Within TM, Co4ZrTaSi4 [Cmmm, #65] is found to have a N(E) within ~0.4 eV of E_F of 0.505 states/eV per atom and a formation energy referenced to the I4/mmm phases of Co2ZrSi2 and Co2TaSi2 of 1.869 meV/atom.